- diamond cubic silicon, pair made of the vacancy and substitutional Sn, charge -1, spin 1/2, about C2h symmetry, nucleus: Si with 4 Si at 2.35 to 2.36 Å, 3.89 Å from the atom with the most spin, mean of 4 alike: HSE06 hybrid DFT (remark: sensitive to the k-mesh; the isotropic part lacks core polarization) isotropic ²⁹Si hyperfine coupling a -9.12 MHz, axial ²⁹Si hyperfine coupling b (A∥ = a + 2b) -2.24 MHz